r2SCAN+rVV10 predicts that Zn5In18AlO5N19 (space group Pm, no. 6) has a net spin moment of 0.00 μB/atom.
r2SCAN+rVV10 predicts that Sb2Se2S (space group R-3m, no. 166) has a net spin moment of 0.00 μB/atom.